Calculated properties

Calculations on SrCrF4 (I4/mcm) with DFT (r2SCAN) yield a maximum local spin moment of 3.246 μ_B. With hybrid DFT (HSE06), we obtain for F6 Fe1 Y1 (#225) a maximum local spin moment of 4.299 μ_B. With DFT (r2SCAN), we obtain for Mn2SnS4 (Cmmm) a maximum local spin moment of 4.426 μ_B. With DFT (r2SCAN), we obtain for FrMnO6At (P312) (remark: not the ground state) a maximum local spin moment of 2.552 μ_B.